Within DD-PBE0 on HSE06 geometries, Ga replacing Zn complexed with a vacancy on the Zn sublattice in wurtzite zinc monoxide (charge +1, spin 1, about Cs symmetry, nucleus: Zn with 4 O at 1.93 to 2.01 Å, 2.01 Å from the atom with the most spin, mean of 2 alike) is found to have a quadrupole coupling constant of ⁶⁷Zn of 17.4 MHz and an integrated spin magnetization in the atom's Voronoi volume of 0.008 electrons.